DFT results

## Pb, (0001) film, about 15 Å thick
GGA-PBEsol results
work function: 3.9 eV